Calculated properties

[r2SCAN] La2CoAgC (lanthanum cobalt silver carbide) (space group #123): Re(ε) at 633 nm = 0.08, imaginary part of the dielectric function at 633 nm = 17